Simulation summary

amorphous Si2N2O functionalized with NH2 at 1.7/nm², OH at 3.4/nm² and NH at 3.4/nm², reaction O-H* + MoO2Cl2 → O-MoO2Cl* + HCl at a full inhibitor layer of (dimethylamino)trimethylsilane (bound by SiMe3(NMe2) + H* → SiC3H9* + C2H7N; 2.5 per nm²), surface cell area 1.18 nm², p = 10 Pa
functional: transition-state theory on optB88-vdW//r2SCAN+rVV10
remark: not checked against measurements; its edge-sharing tetrahedra may be unusually reactive; one patch of a glass that a learned potential made; the slab has a lower form; with estimated vibrations
lg(r_net / s⁻¹) per site, competing pathways excluded, T = 250 °C: -10.0
lg(r_net / s⁻¹) per site, competing pathways excluded, T = 400 °C: -8.1
lg(r_net / s⁻¹) per site, competing pathways excluded, T = 550 °C: -6.9

amorphous SiO2 surface with an OH density of 4.1 nm⁻², reaction O-H* + HfCpCl3 → O-HfCl3* + CpH (HfCpCl3 = trichloro(cyclopentadienyl)hafnium) at a full inhibitor layer of (dimethylamino)trimethylsilane (bound by SiMe3(NMe2) + H* → SiC3H9* + C2H7N; 2.8 per nm²), surface cell area 1.45 nm², p = 10 Pa
functional: transition-state theory on ωB97M-V//r2SCAN+rVV10
remark: not checked against measurements; a higher saddle may lie on the way; one patch of a glass that a learned potential made; the slab has a lower form; with estimated vibrations
lg(r_net / s⁻¹) per site, competing pathways excluded, T = 150 °C: -28.9
lg(r_net / s⁻¹) per site, competing pathways excluded, T = 250 °C: -23.9
lg(r_net / s⁻¹) per site, competing pathways excluded, T = 350 °C: -20.5

H/Si0.5Ge0.5(100)-(2×1) (two H per dimer, one on each atom), reaction Si-H* + Ru(tmm)(CO)3 → Si-Ru(CO)3(tmm·H)* (Ru(tmm)(CO)3 = tricarbonyl(trimethylenemethane)ruthenium), surface cell area 1.22 nm², p = 10 Pa
functional: transition-state theory on HSE06-D3(BJ)//r2SCAN+rVV10
remark: r2SCAN+rVV10 missed its lab check on sticking probabilities; from a constrained structure, not a true saddle; one random arrangement of the alloy; with estimated vibrations
lg(r_net / s⁻¹) per site, competing pathways excluded, T = 150 °C: -16.4
lg(r_net / s⁻¹) per site, competing pathways excluded, T = 250 °C: -13.4
lg(r_net / s⁻¹) per site, competing pathways excluded, T = 350 °C: -11.3
lg(r_net / s⁻¹) per site, competing pathways excluded, T = 450 °C: -9.8

amorphous Al2O3 surface with an OH density of 7.2 nm⁻², reaction O-H* + MoCl5 → O-MoCl4* + HCl at a full inhibitor layer of (dimethylamino)trimethylsilane (bound by SiMe3(NMe2) + H* → SiC3H9* + C2H7N; 2.7 per nm²), surface cell area 1.11 nm², p = 10 Pa
functional: transition-state theory on optB88-vdW//r2SCAN+rVV10
remark: not checked against measurements; one patch of a glass that a learned potential made; the slab has a lower form; with estimated vibrations
lg(r_net / s⁻¹) per site, competing pathways excluded, T = 250 °C: -4.3
lg(r_net / s⁻¹) per site, competing pathways excluded, T = 400 °C: -3.6
lg(r_net / s⁻¹) per site, competing pathways excluded, T = 550 °C: -3.1

clean Ru(0001), reaction [C2H3O2]* + Ru(PhEt)(Et-chd) → [C2H3O2]Ru(PhEt)* + Et-chd (Ru(PhEt)(Et-chd) = (1-ethyl-1,4-cyclohexadiene)(ethylbenzene)ruthenium) at a full inhibitor layer of acetic acid (bound by AcOH → C2H3O2* + ½ H2; 7.6 per nm²), less one molecule per cell,, surface cell area 1.57 nm², p = 10 Pa
functional: transition-state theory on r2SCAN+rVV10
remark: not checked against measurements; from a constrained structure, not a true saddle; with estimated vibrations
lg(r_net / s⁻¹) per site, competing pathways excluded, T = 150 °C: -23.4
lg(r_net / s⁻¹) per site, competing pathways excluded, T = 250 °C: -18.9
lg(r_net / s⁻¹) per site, competing pathways excluded, T = 350 °C: -15.8

clean W(110), reaction Mo(MeCp)(CO)2(NO) → Mo(MeCp)(CO)(NO)* + CO* (Mo(MeCp)(CO)2(NO) = dicarbonyl(methylcyclopentadienyl)(nitrosyl)molybdenum) at a full inhibitor layer of butanethiol (bound by BuSH → C4H9* + S* + ½ H2; 2.7 per nm²), surface cell area 1.48 nm², p = 10 Pa
functional: transition-state theory on optB88-vdW//r2SCAN+rVV10
remark: not checked against measurements; from a constrained structure, not a true saddle; other bonds change too; the inhibitors move aside, over an unknown barrier; the top may be a constrained point on the way into the layer; with estimated vibrations
lg(r_net / s⁻¹) per site, competing pathways excluded, T = 150 °C: -6.8
lg(r_net / s⁻¹) per site, competing pathways excluded, T = 250 °C: -6.4
lg(r_net / s⁻¹) per site, competing pathways excluded, T = 350 °C: -6.1

amorphous TiO2 surface with an OH density of 4.1 nm⁻², reaction Ru(tmm)(CO)3 → Ru(tmm)(CO)2* + CO (Ru(tmm)(CO)3 = tricarbonyl(trimethylenemethane)ruthenium) at a full inhibitor layer of acetic acid (bound by AcOH + OH* → C2H3O2* + H2O; 4.1 per nm²), surface cell area 1.46 nm², p = 10 Pa
functional: transition-state theory on ωB97M-V//r2SCAN+rVV10
remark: not checked against measurements; an unconfirmed saddle; its electronic state is in doubt; one patch of a glass that a learned potential made; with estimated vibrations
lg(r_net / s⁻¹) per site, competing pathways excluded, T = 150 °C: -12.2
lg(r_net / s⁻¹) per site, competing pathways excluded, T = 250 °C: -10.0
lg(r_net / s⁻¹) per site, competing pathways excluded, T = 350 °C: -8.5

β-Si3N4(0001) with 6.0 OH and 6.0 NH per nm², reaction Mo(CO)6 → Mo(CO)5* + CO, 1.50 nm² cell, gas at 10 Pa
functional: transition-state theory on ωB97M-V//r2SCAN+rVV10
remark: r2SCAN+rVV10 missed its lab check on sticking probabilities; the slab has a lower form
lg(r_net / s⁻¹) per site, competing pathways excluded, T = 150 °C: -10.3
lg(r_net / s⁻¹) per site, competing pathways excluded, T = 250 °C: -8.4
lg(r_net / s⁻¹) per site, competing pathways excluded, T = 350 °C: -7.0
lg(r_net / s⁻¹) per site, competing pathways excluded, T = 450 °C: -6.0

amorphous HfO2 surface with an OH density of 6.7 nm⁻², reaction [C4H9N]H* + Hf(NMe2)4 → [C4H9N]Hf(NMe2)3* + HNMe2 (Hf(NMe2)4 = tetrakis(dimethylamido)hafnium) at a full inhibitor layer of butylamine (bound by BuNH2 + OH* → C4H10N* + H2O; 4.2 per nm²), surface cell area 1.19 nm², p = 10 Pa
functional: transition-state theory on optB88-vdW//r2SCAN+rVV10
remark: not checked against measurements; one patch of a glass that a learned potential made; with estimated vibrations
lg(r_net / s⁻¹) per site, competing pathways excluded, T = 150 °C: -25.6
lg(r_net / s⁻¹) per site, competing pathways excluded, T = 250 °C: -22.2
lg(r_net / s⁻¹) per site, competing pathways excluded, T = 350 °C: -19.9

clean Mo(110), reaction MoO2Cl2 → MoOCl* + O* + Cl* (in which further bonds part too), surface cell area 1.12 nm², p = 10 Pa
functional: transition-state theory on optB88-vdW//r2SCAN+rVV10
remark: r2SCAN+rVV10 missed its lab check on sticking probabilities; a higher saddle may lie on the way; a lower path may exist; a structure isn't fully relaxed; other bonds change too; the adsorbed molecule has a nearly broken bond; with estimated vibrations
lg(r_net / s⁻¹) per site, competing pathways excluded, T = 150 °C: 4.3
lg(r_net / s⁻¹) per site, competing pathways excluded, T = 250 °C: 4.2
lg(r_net / s⁻¹) per site, competing pathways excluded, T = 350 °C: 4.2
lg(r_net / s⁻¹) per site, competing pathways excluded, T = 450 °C: 4.1

pristine (100) surface of TiN, reaction RuCp2 → C10H9Ru* + H* (by C-H scission, on the surface's metal atoms; RuCp2 = bis(cyclopentadienyl)ruthenium) at a full inhibitor layer of bis(dimethylamino)dimethylsilane (bound by SiMe2(NMe2)2 → SiC4H12N* + C2H6N*; 1.1 per nm²), surface cell area 1.78 nm², p = 10 Pa
functional: transition-state theory on r2SCAN+rVV10
remark: not checked against measurements; assumes that the H is carried off; its electronic state is in doubt; with estimated vibrations
lg(r_net / s⁻¹) per site, competing pathways excluded, T = 150 °C: -12.7
lg(r_net / s⁻¹) per site, competing pathways excluded, T = 250 °C: -10.2
lg(r_net / s⁻¹) per site, competing pathways excluded, T = 350 °C: -8.5

bare Cu(111), reaction HfCp2Me2 → Hf(C5H5)2Me* + Me* (HfCp2Me2 = bis(cyclopentadienyl)dimethylhafnium), 0.88 nm² cell, gas at 10 Pa
functional: transition-state theory on optB88-vdW//r2SCAN+rVV10
remark: r2SCAN+rVV10 missed its lab check on sticking probabilities; a lower path may exist; the product can fall back, so it assumes a further step that takes 1 s; with estimated vibrations
lg(r_net / s⁻¹) per site, competing pathways excluded, T = 150 °C: -7.7
lg(r_net / s⁻¹) per site, competing pathways excluded, T = 250 °C: -9.0
lg(r_net / s⁻¹) per site, competing pathways excluded, T = 350 °C: -9.8
lg(r_net / s⁻¹) per site, competing pathways excluded, T = 450 °C: -10.4

amorphous InGaZnO4 with 6.9 OH per nm², reaction HfCl4 → HfCl3* + Cl* at a full inhibitor layer of butanethiol (bound by BuSH + OH* → C4H9S* + H2O; 5.2 per nm²), 1.16 nm² cell, gas at 10 Pa
functional: transition-state theory on rev-vdW-DF2//r2SCAN+rVV10
remark: not checked against measurements; a surface atom is drawn up, over an unknown barrier; from a constrained structure, not a true saddle; in the adsorbed product the ligand only bridges to the surface; one patch of a glass that a learned potential made; the product can fall back, so it assumes a further step that takes 1 s; the slab has a lower form; the top may be a constrained point on the way into the layer; with estimated vibrations
lg(r_net / s⁻¹) per site, competing pathways excluded, T = 150 °C: -16.1
lg(r_net / s⁻¹) per site, competing pathways excluded, T = 250 °C: -15.7
lg(r_net / s⁻¹) per site, competing pathways excluded, T = 350 °C: -15.4

clean C54-TiSi2(001), reaction Hf(NMe2)4 → Hf(NMe2)3* + NMe2* (Hf(NMe2)4 = tetrakis(dimethylamido)hafnium) at a full inhibitor layer of butylphosphonic acid (bound by BuPO3H2 → PC4H10O3* + H*; 3.8 per nm²), surface cell area 1.57 nm², p = 10 Pa
functional: transition-state theory on optB88-vdW//r2SCAN+rVV10
remark: not checked against measurements; from a constrained structure, not a true saddle; other bonds change too; the slab has a lower form; the top may be a constrained point on the way into the layer; with estimated vibrations
lg(r_net / s⁻¹) per site, competing pathways excluded, T = 150 °C: -20.2
lg(r_net / s⁻¹) per site, competing pathways excluded, T = 250 °C: -17.7
lg(r_net / s⁻¹) per site, competing pathways excluded, T = 350 °C: -16.0

H-terminated Si(100)-(2×1), one H per surface dimer atom, reaction Ru(C6H6)(chd) → RuC12H14(H)* (in which its Ru-C bond parts, with what it took from the surface in brackets; Ru(C6H6)(chd) = (benzene)(1,3-cyclohexadiene)ruthenium), surface cell area 1.18 nm², p = 10 Pa
functional: transition-state theory on rev-vdW-DF2//r2SCAN+rVV10
remark: this method missed its lab check on sticking probabilities; a lower path may exist; the product can fall back, so it assumes a further step that takes 1 s; with estimated vibrations
lg(r_net / s⁻¹) per site, competing pathways excluded, T = 150 °C: -11.4
lg(r_net / s⁻¹) per site, competing pathways excluded, T = 250 °C: -12.1
lg(r_net / s⁻¹) per site, competing pathways excluded, T = 350 °C: -12.6
lg(r_net / s⁻¹) per site, competing pathways excluded, T = 450 °C: -12.9

amorphous MoO3 with 4.1 OH/nm² (model of the native oxide on Mo), reaction HfCl4 → HfCl3* + Cl*, surface cell area 1.46 nm², p = 10 Pa
functional: transition-state theory on HSE06-D3(BJ)//r2SCAN+rVV10
remark: r2SCAN+rVV10 missed its lab check on sticking probabilities; an upper limit; from a constrained structure, not a true saddle; one patch of a glass that a learned potential made; other bonds change too; the product can fall back, so it assumes a further step that takes 1 s; with estimated vibrations
lg(r_net / s⁻¹) per site, competing pathways excluded, T = 150 °C: -1.6
lg(r_net / s⁻¹) per site, competing pathways excluded, T = 250 °C: -4.0
lg(r_net / s⁻¹) per site, competing pathways excluded, T = 350 °C: -5.6
lg(r_net / s⁻¹) per site, competing pathways excluded, T = 450 °C: -6.7